PBE+D3(BJ) gives WNbTe4 (P21/m) a ΔH_f of -0.25 eV per atom.
MACE-MPA-0 (machine-learned potential) predicts that CdMgCl4 (I-4) (remark: doubtful: it relaxed to a cell whose proportions differ from the given one's by over 8%) has a ΔH_f of -1.55 eV per atom.
rev-vdW-DF2 predicts that Sc4GeTe7 (P-3m1) has a ΔH_f of -1.00 eV per atom.
r2SCAN predicts that Mg4CuO5 (I4/mmm) (remark: doubtful: it includes the strain energy of another functional's geometry) has a ΔH_f of -2.54 eV per atom.
revPBE+D3(BJ) predicts that ordered In₀.₆Ga₀.₂Al₀.₂As (#8) (remark: doubtful: it includes the strain energy of another functional's geometry) has a ΔH_f of -0.19 eV per atom.
PBE+D3(BJ) gives MoReSe₄ (#187) a ΔH_f of -0.38 eV per atom.
PBE predicts that lutetium orthotantalate (LuTaO₄) (#115) has a ΔH_f of -3.03 eV per atom.
PBE gives ordered Nb₀.₅Ta₀.₅TiSi₂ (#25) (remark: doubtful: it includes the strain energy of another functional's geometry) a ΔH_f of -0.41 eV per atom.
r2SCAN predicts that AlGaIn₄N₆ (#156) has a ΔH_f of -0.36 eV per atom.
PBEsol gives SnCsClI₂ (#47) a ΔH_f of -1.21 eV per atom.
revTPSS gives Sn₇Pt₃ (#229) (remark: doubtful: it includes the strain energy of another functional's geometry) a ΔH_f of -0.37 eV per atom.
PBEsol predicts that Pb2STe (P4/mmm) has a ΔH_f of -0.37 eV per atom.
When AgBr (Fm-3m) is measured, the formation enthalpy is -99.2 kJ/mol (298 K). r²SCAN+D3(BJ)+SOC predicts that rock-salt silver(I) bromide (starting from the halite prototype) has a ΔH_f of -0.57 eV per atom.
PBEsol predicts that Nb₅HfN₆ (#187) has a ΔH_f of -1.42 eV per atom.
WC gives NaAuCl2 (P4/mmm) a ΔH_f of -1.01 eV per atom.
PBE predicts that Mg6S3Se2Te (P3m1) has a ΔH_f of -1.25 eV per atom.
LDA gives ordered Cd₀.₅Zn₀.₅Se (#156) (remark: doubtful: it includes the strain energy of another functional's geometry) a ΔH_f of -0.56 eV per atom.
MACE-MPA-0 (machine-learned potential) gives SnCdNa₂S₄ (#121) a ΔH_f of -0.74 eV per atom.
MACE-MPA-0 (machine-learned potential) gives Ni₄Pt₂FeMn (#12) a ΔH_f of -0.17 eV per atom.
PBE gives TiLi₈O₆ (#185) (remark: doubtful: it includes the strain energy of another functional's geometry) a ΔH_f of -2.14 eV per atom.
r²SCAN+rVV10 predicts that ZrCoLu₂O₆ (#225) (remark: doubtful) has a ΔH_f of -2.62 eV per atom.
PET-OMAD-S (machine-learned potential) predicts that ordered In₁.₅Al₀.₅NAs (#5) has a ΔH_f of -0.21 eV per atom.
LDA gives Ga₃N₂As (#119) a ΔH_f of -0.37 eV per atom.
SevenNet-0 (machine-learned potential) predicts that GeSiO4 (Fmmm) has a ΔH_f of -2.19 eV per atom.
PBE gives Pb₂AsNbO₆ (#38) a ΔH_f of -1.69 eV per atom.
In the lab, SrTiO3 (Pm-3m) shows a formation enthalpy of -398.9 kcal/mol. LDA gives strontium titanium oxide (SrTiO₃) (#194) (remark: doubtful: it includes the strain energy of another functional's geometry) a ΔH_f of -3.47 eV per atom.
MS2 gives CoAu2InSn (P3m1) (remark: doubtful: it includes the strain energy of another functional's geometry) a ΔH_f of 0.00 eV per atom.
PBEsol predicts that Hf₃SiO₈ (#10) has a ΔH_f of -3.33 eV per atom.
LDA predicts that Pb₄C₃Ge (#215) has a ΔH_f of 1.27 eV per atom.
MACE-MPA-0 (machine-learned potential) gives NbTa3Co8 (P3m1) a ΔH_f of -0.21 eV per atom.
revPBE gives CdCaSSe (#25) a ΔH_f of -1.25 eV per atom.
In experiments on TeO2 (P41212), the formation enthalpy is -77.69 kcal/mol (298 K). PW91 predicts that rutile tellurium(IV) oxide (remark: doubtful: it includes the strain energy of another functional's geometry) has a ΔH_f of -0.82 eV per atom.